Computed values

a single P adatom on bare CoSi2(111), ending in a Si-Co-Si trilayer was studied in r2SCAN+rVV10, where its distance to the nearest Co atom (at the easiest hop's saddle) equals 2.21 Å, its height above the clean surface's outermost atom (at the easiest hop's saddle) equals 1.32 Å, its Bader charge (at the easiest hop's saddle) equals -0.54 e and its magnitude of its Hirshfeld spin moment (at the easiest hop's saddle) equals 0.00 μB.